Crystal	Space group	Theory	Remark	Result
TiCu7	P-6m2, No. 187	r2SCAN	-	density of states within about 0.2 eV of the Fermi energy 0.495 states/eV per atom
CuNiCl3I	P1, No. 1	LDA	not the ground state; doubtful: it includes the strain energy of another functional's geometry	E_f -0.54 eV per atom